crystal; symmetry; system; theory; remark; theoretical energy gap [eV]; experiment
Sb2Se2Te; R-3m, no. 166; (0001) plane strained biaxially by -1%; DFT (LDA); doubtful: the gap is so narrow that the bands may be crossed or inverted; 0.1; -
WMoTe4; P-6m2; -0.8% biaxial strain in the (0001) plane; HSE06@PBE; -; 1.1; -
AuTh; Cmcm, no. 63; (001) plane strained biaxially by +1.5%; r²SCAN+SOC; -; 0.0; -
Ga6TeSe2S3; -; sheet, +1.6% uniaxial strain along a shortest lattice vector, other dimensions held; DFT-PBEsol; -; 1.8; -
TaVO5; I4mm; at 4 GPa; TPSS; -; 0.3; -
karrooite (MgTi2O5); Cmcm; +2% biaxial strain in the (100) plane; SCAN; -; 3.3; unstrained MgTi2O5 (pseudobrookite, Cmcm): band gap 3.4 eV
Pt3ReSSe7; P3m1, no. 156; -; rev-vdW-DF2; -; 0.0; -
GeSb2Sc2Se7; P-3m1, no. 164; -; GLLB-SC; -; 0.8; -